First-principles data

At the PBEsol on rescaled r2SCAN geometries level, a freestanding (110) thin film (t = 1.05 nm) of RuAl in Pm3̄m (5-atomic-layer slab, ordered O adsorption on the top side at a coverage of 7.9 × 10¹⁴ atoms/cm², conduction along [11̄0] at 300 K) (remark: not checked against measurements; functionals differ widely on its moments) shows a ballistic conductance per width of 10.7 G₀/nm, a ballistic conductance per cross-sectional area of 0.791 ×10¹⁵ S/m², a ratio to the bulk's ballistic conductance per area of 0.577, a ratio to the bulk's conductivity (at the same constant relaxation time) of 0.351 and a ratio to the clean film's ballistic conductance (along the same crystal direction) of 0.857.

According to RPBE//rev-vdW-DF2, Al(CH₃)₂F(ads) → Al(CH₃)F(ads) + CH₃(ads) on mixed-terminated (Al/Rh) RhAl(110) has an activation barrier from the adsorbed reactant of 0.06 eV and an energy of the transition state relative to the gas-phase reactant of -0.68 eV.